DFT results

Formula & Space group & Theory & Result \\
\hline
MgZn$_2$Te$_3$ & Cc & the study of doping limits (r2SCAN+rVV10, against HSE06's band edges) & n-type doping limit below the conduction-band bottom 0.50 eV; p-type doping limit above the valence-band top -0.22 eV; lower doping limit -0.22 eV \\
AgCdGaS$_3$ & Cm & the study of doping limits (r2SCAN+rVV10, against HSE06's band edges) & n-type doping limit below the conduction-band bottom 0.24 eV; p-type doping limit above the valence-band top 0.22 eV \\
AgMg$_2$GaTe$_4$ & I$\bar{4}$2m & the study of doping limits (r2SCAN+rVV10, against HSE06's band edges) & n-type doping limit below the conduction-band bottom 0.76 eV; p-type doping limit above the valence-band top 0.52 eV \\
InGeSe & R$\bar{3}$m & the study of doping limits (r2SCAN+rVV10, against HSE06's band edges) & n-type doping limit below the conduction-band bottom -0.64 eV; p-type doping limit above the valence-band top -0.57 eV \\
Mg$_2$HgTe$_3$ & Cc & the study of doping limits (r2SCAN+rVV10, against HSE06's band edges) & n-type doping limit below the conduction-band bottom 0.30 eV; p-type doping limit above the valence-band top 0.25 eV; higher doping limit 0.30 eV \\
Zn3BeTe4 & P-43m & the study of doping limits (r2SCAN+rVV10, against HSE06's band edges) & n-type doping limit below the conduction-band bottom 1.06 eV; p-type doping limit above the valence-band top -0.69 eV \\
Mg2CdO3 & P-3m1 & the study of doping limits (r2SCAN+rVV10, against HSE06's band edges) & n-type doping limit below the conduction-band bottom 0.34 eV; p-type doping limit above the valence-band top 0.53 eV \\
BaYCuS$_3$ & Cmcm & the study of doping limits (r2SCAN, against HSE06's band edges) & n-type doping limit below the conduction-band bottom 0.36 eV; p-type doping limit above the valence-band top -0.33 eV; lower doping limit -0.33 eV \\